DFT results

* Mg5Sn2O7 in C2/m: PBE+D3(BJ) (remark: doubtful) mh* (harmonic average over directions) 1.355 m₀